Calculated properties

Within DFT-PBEsol, the band of the symmetric Hf-C stretch of CH bonded to two C and Hf (mixed with the skeletal bend at Hf bonded to five C and three O; one mode per cell) at the reacting site before the step O-Hf(C5H5)(OH)2* + H2O → O-Hf(OH)3* + CpH (earlier: HfCp(NMe2)3 binds at O-H and loses NMe2 as HNMe2, then H2O replaces the grafted group's NMe2 with OH, releasing HNMe2 (twice)) on α-cristobalite SiO2(101) slab bearing 4.9 single silanols (≡Si-OH) per square nanometer of surface (1.6 nm² cell) (remark: not checked against measurements; less sure, as it couples to atoms that were held; rough, from few k-points) is found to have an infrared band strength per cell, summed over the two in-plane axes of 3.6 km/mol.